{"compound": "GeSi5N8", "space_group": "Pm, No. 6", "system": "under biaxial strain of +0.75% in the (001) plane", "method": "HSE06@PBE", "theoretical band gap [eV]": 5.32}
{"compound": "SnGeO4", "system": "atomically thin sheet, uniaxially strained by +0.8% along a shortest lattice vector", "method": "PET-MAD-S 1.6 (machine-learned potential)", "remark": "without LO-TO splitting", "top optical phonon [cm⁻¹]": 630}